bare TiN(100), tetrakis(dimethylamido)zirconium adsorbed on a full inhibitor layer of aniline (bound by aniline → C6H6N* + ½ H2; 4.5 per nm²), 1.78 nm² cell; r²SCAN+rVV10 (remark: its electronic state is in doubt); shortest Zr–H distance between the molecule and an inhibitor (Zr in the molecule, H in the inhibitor) 3.18 Å; height of the precursor's Zr relative to the undisturbed layer's topmost non-H atom 3.8 Å; net Bader charge on the adsorbed molecule 0.01 e